At the r2SCAN+rVV10 level, a single W adatom on Ta(110) with Ir in a quarter of its top layer (remark: the added element's arrangement is assumed) shows a d_min(adatom–Ir) at the lowest-energy adsorption site of 2.43 Å, a height above the topmost atom of the clean surface at the most stable adsorption site of 1.32 Å, a net Bader charge at the lowest-energy adsorption site of -0.38 e and a size of the adatom's Hirshfeld spin moment at its lowest-energy binding site of 0.00 μ_B.